rhombohedral TiSi4C5 in R3m, no. 160, -2.4% biaxial strain in the (11-20) plane
functional: DFT-PBE
volume: 10.6 Å³/atom

hexagonal CsSn2AsBr2 in P-6m2, no. 187
functional: DFT-PBEsol
volume: 32.3 Å³/atom